Calculated properties

GFN1-xTB (tight binding) gives hexagonal Rh (space group P6$_3$/mmc) (+1% (0001) biaxial strain) an energy relative to the unstrained cell of 3.337 meV/atom and a mean in-plane stress, positive in tension of 2.609 GPa.
PET-MAD-S 1.6 (machine-learned potential) gives AlV$_2$C MAX phase (space group P6$_3$/mmc) (uniaxially strained by -1% along [11$\bar{2}$0]) an energy relative to the unstrained cell of 1.147 meV/atom and a uniaxial stress, positive in tension of -3.095 GPa.
MS0 predicts that cubic InAuHf (space group F$\bar{4}$3m) (+1% (001) biaxial strain) has an energy relative to the unstrained cell of 2.545 meV/atom and a mean in-plane stress, positive in tension of 1.898 GPa.
r2SCAN-L predicts that AuIrS2 (space group R-3m) (-1% uniaxial strain along [0001]) has an energy relative to the unstrained cell of 1.535 meV/atom and a uniaxial stress, positive in tension of -2.376 GPa.
r²SCAN predicts that orthorhombic GaInCu$_2$Se$_2$S$_2$ (space group Fmm2) (uniaxially strained by -0.75% along [010]) has an energy relative to the unstrained cell of 0.360 meV/atom and a uniaxial stress, positive in tension of -0.722 GPa.
PET-MAD-S 1.6 (machine-learned potential) predicts that alpha-Sn (space group Fd$\bar{3}$m) (uniaxially strained by -3% along [110]) has an energy relative to the unstrained cell of 5.588 meV/atom and a uniaxial stress, positive in tension of -1.598 GPa.
PET-OMat-S (machine-learned potential) predicts that orthorhombic Ag$_2$Pt$_5$Pd (space group Immm) (uniaxially strained by +1.6% along [001], zero transverse strain) has an energy relative to the unstrained cell of 2.787 meV/atom and a uniaxial stress, positive in tension of 3.412 GPa.
mBEEF gives rhombohedral BiScBa$_2$O$_6$ (space group R$\bar{3}$) (-2% (0001) biaxial strain) an energy relative to the unstrained cell of 10.39 meV/atom and a mean in-plane stress, positive in tension of -5.511 GPa.
GGA-PBEsol gives rhombohedral Cd$_4$RbP$_2$As (space group R$\bar{3}$m) (+0.5% (0001) biaxial strain) an energy relative to the unstrained cell of 0.423 meV/atom and a mean in-plane stress, positive in tension of 0.533 GPa.
vdW-DF3-opt1 predicts that orthorhombic Sc$_2$Se$_3$ (space group Pnma) (+3% (001) biaxial strain) has an energy relative to the unstrained cell of 15.16 meV/atom and a mean in-plane stress, positive in tension of 3.856 GPa.
rVV10 gives monoclinic ZrHfS$_3$Te (space group Cm) (+1.5% (100) biaxial strain) an energy relative to the unstrained cell of 4.157 meV/atom and a mean in-plane stress, positive in tension of 1.756 GPa.
r²SCAN predicts that Mg2SSe (space group P-4m2) (-1.2% uniaxial strain along [001]) has an energy relative to the unstrained cell of 0.323 meV/atom and a uniaxial stress, positive in tension of -0.338 GPa.
rVV10 gives monoclinic Ge$_2$SSe$_3$ (space group Cm) (-1.2% (001) biaxial strain) an energy relative to the unstrained cell of 1.578 meV/atom and a mean in-plane stress, positive in tension of -0.754 GPa.
MACE-MPA-0 (machine-learned potential) gives cubic SnCoMn$_2$ (space group F$\bar{4}$3m) (+1% (111) biaxial strain) an energy relative to the unstrained cell of 2.436 meV/atom and a mean in-plane stress, positive in tension of 2.776 GPa.
GGA-PBEsol gives orthorhombic GeSi$_2$ (space group Imma) (-3% (001) biaxial strain) an energy relative to the unstrained cell of 19.60 meV/atom and a mean in-plane stress, positive in tension of -5.199 GPa.
GGA-PBEsol predicts that tetragonal HgMgSe$_2$ (space group I$\bar{4}$2d) (uniaxially strained by +1% along [001]) has an energy relative to the unstrained cell of 0.211 meV/atom and a uniaxial stress, positive in tension of 0.250 GPa.
DFT-LDA predicts that RbK2InCl4 (space group P2/m) (+0.75% biaxial strain in the (001) plane) has an energy relative to the unstrained cell of 0.247 meV/atom and a mean in-plane stress, positive in tension of 0.176 GPa.
HISS gives monoclinic Ca$_5$Sr$_3$As$_4$ (space group C2) (+2.25% shear deformation between [010] and [001]) an energy relative to the unstrained cell of -0.293 meV/atom and a shear stress of 0.496 GPa.
GFN1-xTB (tight binding) gives trigonal Al$_2$PAs (space group P3m1) (uniaxially strained by +3% along [0001], zero transverse strain) an energy relative to the unstrained cell of 7.840 meV/atom and a uniaxial stress, positive in tension of 3.792 GPa.
r²SCAN gives MgY4Se7 (space group Cm) (+3% uniaxial strain along [010], other dimensions held) an energy relative to the unstrained cell of 8.785 meV/atom and a uniaxial stress, positive in tension of 3.604 GPa.
r²SCAN gives tetragonal ZrS (space group P4/nmm) (+2% (001) biaxial strain, out-of-plane dimension fixed) an energy relative to the unstrained cell of 15.61 meV/atom and a mean in-plane stress, positive in tension of 6.548 GPa.
r²SCAN predicts that ZrGeO4 (space group I41/amd) (-0.5% biaxial strain in the (001) plane) has an energy relative to the unstrained cell of 0.662 meV/atom and a mean in-plane stress, positive in tension of -1.816 GPa.
PET-OMat-S (machine-learned potential) predicts that tetragonal AlGaN$_2$ (space group P$\bar{4}$m2) (+0.8% (001) biaxial strain) has an energy relative to the unstrained cell of 1.197 meV/atom and a mean in-plane stress, positive in tension of 2.123 GPa.
GGA-PBEsol predicts that rhombohedral TlSbF$_6$ (space group R$\bar{3}$m) (+1.5% shear deformation between [1$\bar{1}$00] and [11$\bar{2}$0]) has an energy relative to the unstrained cell of -0.931 meV/atom and a shear stress of 0.081 GPa.
GGA-PBEsol gives triclinic AlInHg$_2$I$_4$ (space group P1) (+0.75% (001) biaxial strain) an energy relative to the unstrained cell of 0.348 meV/atom and a mean in-plane stress, positive in tension of 0.201 GPa.
GGA-PBEsol predicts that chalcopyrite BeSiN$_2$ (+1.5% (100) biaxial strain) has an energy relative to the unstrained cell of 4.487 meV/atom and a mean in-plane stress, positive in tension of 5.878 GPa.
GGA-PBEsol predicts that tetragonal TiAg$_4$Te$_4$ (space group I$\bar{4}$2m) (-4.5% (110) biaxial strain) has an energy relative to the unstrained cell of 30.15 meV/atom and a mean in-plane stress, positive in tension of -4.025 GPa.
r²SCAN gives CdZn4S5 (space group R3m) (+3.6% shear strain between [0001] and [11-20]) an energy relative to the unstrained cell of 2.042 meV/atom and a shear stress of 0.879 GPa.
PET-MAD-S 1.6+D3(BJ) (machine-learned potential) predicts that trigonal Sn$_2$GeSSe$_5$ (space group P3m1) (+3.6% shear deformation between [11$\bar{2}$0] and [1$\bar{1}$00]) has an energy relative to the unstrained cell of 2.598 meV/atom and a shear stress of 0.962 GPa.
MACE-MPA-0 (machine-learned potential) predicts that Heusler Co$_2$MnSi (space group Fm$\bar{3}$m) (+4.5% (110) biaxial strain, out-of-plane dimension fixed) has an energy relative to the unstrained cell of 56.82 meV/atom and a mean in-plane stress, positive in tension of 16.25 GPa.
GGA-PBEsol predicts that delafossite LaCuO2 (space group R-3m) (+3% uniaxial strain along [11-20], other dimensions held) has an energy relative to the unstrained cell of 7.376 meV/atom and a uniaxial stress, positive in tension of 4.599 GPa.
r²SCAN predicts that rhombohedral TiBaO$_3$ (uniaxially strained by -2.4% along [1$\bar{1}$00]) has an energy relative to the unstrained cell of 5.511 meV/atom and a uniaxial stress, positive in tension of -6.075 GPa.